crystal	symmetry	system	method	remark	highest optical phonon frequency at Γ [cm^-1]
Cd2GeMgO4	P3m1	-	MACE-MPA-0 (machine-learned potential)	without LO-TO splitting	504
SeSn3Te2	P-3m1	at 2 GPa	PET-OMAD-S (machine-learned potential)	without LO-TO splitting	143
GaSSeTl	P-6m2	-	SevenNet-l3i5+D3(BJ) (machine-learned potential)	doubtful: it relaxed to a cell whose proportions differ from the given one's by over 8%; without LO-TO splitting	268
Mo2Ru2NiSi4 (molybdenum ruthenium nickel silicide)	P3m1	-	MACE-MPA-0 (machine-learned potential)	doubtful: it relaxed to a cell whose proportions differ from the given one's by over 8%; without LO-TO splitting	301